{"formula": "zincblende GaP", "sg": "No. 216", "case": "complex of a N dopant on a P site and a vacancy on the P sublattice, charge -1, atom: Ga with 1 N at 2.08 Å, 2 P at 2.44 to 2.60 Å and 1 Ga at 2.84 Å, 2.1 Å from the defect", "xc": "r²SCAN", "Bader charge of Ga (ground state) [e]": 0.69, "change in the Bader charge of Ga (from the perfect crystal) [e]": -0.11}
{"formula": "amorphous Ga-Zn oxide (Ga:Zn = 1:1)", "case": "O atom (bonded to 1 Ga and 2 Zn; 3.12 Å from the defect) at an O vacancy (charge 0; the missing O was bonded to 3 Ga; nearest metals Ga at 1.5 Å, Ga at 1.9 Å, Ga at 2.1 Å, Zn at 3.2 Å and Zn at 3.6 Å)", "xc": "LAK on r2SCAN geometries", "remark": "such values missed their lab check; a learned potential made the glass; includes a lasting rearrangement of the glass", "quadrupole coupling C_Q of ¹⁷O [MHz]": 4.27}
{"formula": "polar Pca2_1 HfO2(001) slab between the C faces of two TaC(111) electrodes shorted together", "case": "8 cation planes thick, rock-salt TaC strained to fit the film, single domain, polarization counted from cubic fluorite", "xc": "r2SCAN+rVV10", "remark": "the same calculation in HSE06 missed its lab check; an electrode reconstructed; an interface reacted", "hole barrier (interface that the polarization points toward) [eV]": 1.62}
{"formula": "Au self-diffusion along the Σ5 (210)[001] symmetric tilt boundary in fcc Au", "xc": "GGA-PBEsol", "remark": "the same calculation in r2SCAN missed its lab check; may depend on the cell's width", "migration barrier of the Au self-interstitial (along [001]) [eV]": 0.28, "migration barrier of the Au self-interstitial (along [1-20]) [eV]": 0.28}